Calculations on an Al adatom on Nb(110) with r2SCAN+rVV10 yield a minimum adatom–Nb distance at the TS of the lowest-barrier hop of 2.62 Å, a Δz from the clean surface's topmost atom, at the saddle point of the hop with the lowest activation energy of 2.01 Å, a q<sub>Bader</sub>(TS), lowest-barrier hop of -0.01 e and an absolute Hirshfeld spin moment of the adatom at the saddle point of the easiest hop of 0.00 μB.